First-principles data

Al₂CoRu (space group P4/mmm, tetragonal)
functional: DFT-PBE
Θ_D (elastic): 560.8 K